Computed values

hybrid DFT (HSE06) run on tetragonal CaPd₄Bi₂ (100) (space group P4₂/mnm), thickness t = 4.0 Å (remark: doubtful: it includes the strain energy of another functional's geometry) finished: surface energy per unit area = 1.0 J m⁻²
DFT-PBEsol run on orthorhombic SrMoO₄ (strontium molybdate) (space group Cmcm), (100) slab, thickness t = 11.4 Å finished: surface energy per unit area = 0.2 J m⁻²
hybrid DFT (HSE06) run on IrRhAl2 (space group Fm-3m), (110) surface, 6.3 Å film (remark: doubtful: it includes the strain energy of another functional's geometry) finished: surface energy per unit area = 2.2 J m⁻²
hybrid DFT (HSE06) run on β-TiCu₄ (100), thickness t = 8.9 Å (remark: doubtful: it includes the strain energy of another functional's geometry) finished: surface energy per unit area = 1.8 J m⁻²